Q: What does PET-OMAD-S (machine-learned potential) give for monoclinic In₃AlAs₂SbP (No. 8)?
A: The polycrystalline longitudinal sound velocity is 4.201 km s⁻¹, the S-wave velocity of the polycrystalline material is 2.243 km s⁻¹ and the elastic-constant Debye temperature TD is 247.0 K.

Q: What does MACE-MPA-0 (machine-learned potential) give for BaZnTe2O7 (Ama2) (-3% biaxial strain in the (001) plane)?
A: The minimum optical phonon frequency ω_min at the Γ point (imaginary modes negative) is 22.91 cm⁻¹.

Task: estimate the PBEsol result for triclinic BaAu₂SiTe₃Se (No. 1) (uniaxial strain ε = -1.6% along [100]) (remark: without LO-TO splitting).
Answer: top zone-centre optical mode 378 cm⁻¹

Task: estimate the PET-MAD-S 1.6 (machine-learned potential) result for TiIrP (P-62m).
Answer: B0 199 GPa

Q: What does PBEsol give for Ga2Al2P3Sb (R3m)?
A: The mean atomic volume is 22 Å³ per atom.

Q: What does HSE06 give for orthorhombic ordered ZnS₀.₇₅Se₀.₂₅ (No. 25)?
A: The theoretical band gap Eg is 2.9 eV.

Q: What does PET-OMAD-S (machine-learned potential) give for chalcopyrite ZnGeSb2 (I-42d) (-3% biaxial strain in the (001) plane)?
A: The mean atomic volume is 27 Å³ per atom.

Q: What does HSE06 give for rhombohedral Pb₃ZnS₂Se₂ (No. 160) (lattice parameters set to Pb₃CdS₂Se₂ values)?
A: The minimum optical phonon frequency ω_min at the Γ point (imaginary modes negative) is -39.36 cm⁻¹.